Computed values

compound	symmetry	case	theory	remark	result
Bi1 N1 O1 Th2(100)	I$\bar{4}$m2	4.1 Å film	r²SCAN	-	ionization energy 2.5 eV
Sn1 Yb1 Zn1(11$\bar{2}$0)	P6$_3$mc	9.2 Å film	GGA-PBEsol	-	vacuum work function 3.8 eV
ordered Mg$_{0.5}$Cd$_{0.5}$S$_{0.75}$Te$_{0.25}$(11$\bar{2}$0)	R3m	4.2 Å film	HSE	-	⟨d$_{NN}$⟩ 2.445 Å; distance between the top and bottom atomic planes of the slab 2.760 Å; shortest interatomic contact 2.352 Å
Hf3ZrTiN5	R3m	C substituting for N (site 2 of 5), 1 in 20	GGA-PBEsol	-	density of states within about 0.4 eV of the Fermi energy 0.318 states/eV per atom
double perovskite barium calcium tungstate(110)	Fm$\bar{3}$m	5.9 Å film	r²SCAN+rVV10	-	electron affinity χ 2.1 eV
Cu$_2$PtC$_6$N$_8$H$_6$	P$\bar{3}$m1	Zn substitutional on Cu (Zn$_\text{Cu}$), 1 in 6	r²SCAN+D3(BJ)	doubtful: the k-points may have missed a band edge, or a crossing of bands	theoretical E$_{LUMO}$ − E$_{HOMO}$ 0.032 eV
Cd3 Se4 Sn1	P4/mmm	neutral Se vacancy (V$_\text{Se}$) (next to 2 Cd and 4 Sn), 32-atom cell	v2-sregTM	-	density of states within about 0.4 eV of the Fermi energy 0.150 states/eV per atom
Ag2 Co2 Cu3	Cm	Au substitutional on Ag (Au$_\text{Ag}$) (next to 4 Ag, 5 Co and 3 Cu), 1 in 10	HSE	-	density of states within about 0.4 eV of the Fermi energy 0.246 states/eV per atom
Ir2 La1 Sc1 Ti1	I$\bar{4}$m2	Lu substitutional on Sc (Lu$_\text{Sc}$), 1 in 5	AM05	doubtful: it includes the strain energy of another functional's geometry	ΔE$_{sub}$ 0.4 eV
As1 Ni5 Si1	P4/mmm	-	r²SCAN+rVV10	-	density of states within about 0.4 eV of the Fermi energy 0.509 states/eV per atom
As2 La2 O2 Pd1 Zn1	P$\bar{4}$m2	neutral Pd antisite on the As site (Pd$_\text{As}$), 32-atom cell	r²SCAN	-	density of states within about 0.4 eV of the Fermi energy 0.356 states/eV per atom
D019 WCo3	P63/mmc	-	WC	-	density of states within about 0.4 eV of the Fermi energy 0.835 states/eV per atom; spin polarization near E$_F$ -3.47 %; maximum atom-resolved spin moment 0.280 Bohr magnetons
Ir7 Ta1	Fm$\bar{3}$m	neutral Ir vacancy (V$_\text{Ir}$) (next to 10 Ir and 2 Ta), 32-atom cell	r²SCAN	-	average outward movement of the atoms coordinating the defect site -0.024 Å; maximum atomic displacement in the host lattice 0.085 Å
Eu1 Ge3 Ni1(100)	I4mm	8.6 Å film	r²SCAN	-	net magnetization 1.4 μ_B/atom
Ca1 Cd1 Cs2 I6(10$\bar{1}$0)	P$\bar{3}$m1	14.3 Å film	GGA-PBEsol	-	theoretical E$_g$ 2.5 eV
ScPt2In	P4/mmm	(110) surface, 12.1 Å film	HSE	doubtful	density of states within about 0.2 eV of the Fermi energy 0.340 states/eV per atom
Mo1 Re2 Ti5	Pmm2	-	r²SCAN	-	aggregate shear-wave velocity V$_S$ 2.819 km/s; Θ$_D$ (elastic) 373.0 K
titanium monofluoride (TiF)	R$\bar{3}$m	-	r²SCAN+D3(BJ)	-	a-axis length 2.945 Å; c 20.58 Å; mass density 4.311 g/cc; ⟨d$_{NN}$⟩ 2.091 Å; average interlayer distance d 6.859 Å
Ti$_2$ZnN MAX phase	-	Cr substitutional on Zn (Cr$_\text{Zn}$), 1 in 8	N12-SX	-	total spin magnetic moment of the cell 2.205 Bohr magnetons; maximum atom-resolved spin moment 3.188 Bohr magnetons
cinnabar cadmium telluride	-	Ni substitutional on Cd (Ni$_\text{Cd}$), 8.33% Ni	HISS	doubtful	total spin magnetic moment of the cell 2 Bohr magnetons; maximum atom-resolved spin moment 1.617 Bohr magnetons
ordered Hg$_{0.5}$Zn$_{0.5}$S	I$\bar{4}$2d	-	GGA-PBEsol	-	elastic constant C$_{33}$ 85.73 GPa; elastic constant C$_{44}$ 33.97 GPa; Poisson's ratio (Hill) 0.344; polycrystalline P-wave velocity 4.040 km/s; aggregate shear-wave velocity V$_S$ 1.968 km/s; Θ$_D$ (elastic) 234.6 K
ordered Sc$_{0.125}$In$_{0.375}$Al$_{0.5}$N	C2	neutral In vacancy (V$_\text{In}$) (site 1 of 2), 32-atom cell	r²SCAN	doubtful: the cell, or its vacuum, may be too small for this result	total spin magnetic moment of the cell 1 Bohr magnetons; maximum atom-resolved spin moment 0.630 Bohr magnetons
HfSn4S9Se	-	neutral S vacancy (site 2 of 9) in a sheet, 30-atom cell	HSE	-	theoretical maximum bandgap in the neighbourhood of the Fermi energy 0.952 eV; theoretical E$_{LUMO}$ − E$_{HOMO}$ 0.952 eV
Ga2 Pd1 Pt1 Zr2(11$\bar{2}$0)	P$\bar{6}$m2	11.2 Å film	HSE	doubtful: it includes the strain energy of another functional's geometry	γ$_{surf}$ 1.9 J/m²